{"formula": "tetragonal MnCdO3", "sg": "I4/mcm", "xc": "r2SCAN", "remark": "doubtful", "mean electron mass [electron masses]": 0.46}
{"formula": "tetragonal SnZnO2", "sg": "P4mm", "xc": "rev-vdW-DF2", "mean electron mass [electron masses]": 0.34}
{"formula": "monoclinic CdZnMg4O6", "sg": "Pm", "case": "(001)-plane biaxial strain: -1%", "xc": "PBE", "mean electron mass [electron masses]": 0.29}
{"formula": "tetragonal BST50", "sg": "P4/mmm", "case": "6 GPa", "xc": "PBE", "mean electron mass [electron masses]": 0.57}
{"formula": "monoclinic MoWS3Se", "sg": "Cm", "case": "(100)-plane biaxial strain: +1.5%", "xc": "LDA", "mean electron mass [electron masses]": 0.52}
{"formula": "YAl2GaN4", "sg": "I4/mmm", "xc": "PBE", "mean electron mass [electron masses]": 0.20}
{"formula": "pyrochlore lanthanum dititanate", "sg": "Fd-3m", "xc": "MS2", "mean electron mass [electron masses]": 0.92}
{"formula": "rhombohedral AlInO3", "sg": "R32", "xc": "r2SCAN", "mean electron mass [electron masses]": 0.29}